We ran rev-vdW-DF2 on BH3 adsorbed on W(110) and found that its shortest B-W distance (adsorbate B, surface W) is 2.28 Å, its shortest H-W distance (adsorbate H, surface W) is 1.97 Å and its longest intra-adsorbate B-H bond length is 1.29 Å.